Computed values

Formula  System  Functional  Pb–water bond distance (avg.) [Å]  Total number of HBs donated to the outer solvating waters  Number of hydrogen bonds accepted from outer-sphere water molecules
aqueous [Pb(H2O)6]²⁺ ion  pentagonal pyramidal, singlet  B3LYP-D4/C-PCM with 12 explicit outer waters  2.663  11  6